Calculated properties

Crystal & Space group & System & Functional & Result \\
\hline
NiAuBi3 & C2/m & - & DFT-r2SCAN & EFG Vzz (Au) -11.9 ×10²¹ V/m²; ηQ(Au) 0.38 \\
hcp Pd & P63/mmc & - & r²SCAN + SOC & anisotropy constant K -3.80 MJ/m³; E_MAE -0.36 meV per magnetic atom \\
iron nickel phosphide (Fe6NiP4) & P-6m2 & - & r²SCAN + SOC & anisotropy constant K 0.21 MJ/m³; E_MAE 0.027 meV per magnetic atom \\
Ti3VZn2 & P4/mmm & - & r²SCAN + SOC & anisotropy constant K 0.054 MJ/m³; E_MAE 0.031 meV per magnetic atom \\
intermetallic Hf2FeAl & P4/mmm & - & r²SCAN + SOC & m_orb(Hf) for M ∥ c -0.024 Bohr magnetons; hafnium orbital moment m_orb for S ∥ a -0.030 Bohr magnetons \\
intermetallic Sr3In4Pb & Cmcm & n-type conduction & HSE06 + SOC & thermopower S with 1e+18 carriers/cm³ at 600 K 2 uV/K; thermopower S with 1e+19 carriers/cm³ at 600 K 2 uV/K; thermopower S with 1e+20 carriers/cm³ at 600 K 0 uV/K \\
vanadium molybdenum gallium carbide (VMo3Ga2C2) & P3m1 & - & DFT-r2SCAN & Curie temperature 79 K \\
intermetallic NiRh8 & I4/mmm & - & r²SCAN + SOC & anisotropy constant K 0.026 MJ/m³; E_MAE 0.019 meV per magnetic atom \\